Calculated properties

Task: estimate the r2SCAN+D4 result for Te₃SO₁₂ (P1̄, #2).
Answer: energy cost of exfoliation per unit area (ΔE_exf) 14.7 meV Å⁻² and exfoliation energy without dispersion correction 3.4 meV Å⁻²

Q: What does r2SCAN+rVV10 give for NbMoTe3I (C2/m)?
A: The energy cost of exfoliation per unit area (ΔE_exf) is 20.0 meV Å⁻², the isolated-layer ionization energy IE (work function if metallic) is 4.81 eV, the isolated-layer net areal moment density m/A is 0 μB per nm², the calculated E_g(monolayer) − E_g(bulk) is 0.00 eV and the ΔE_vac across an isolated layer is 0.00 eV.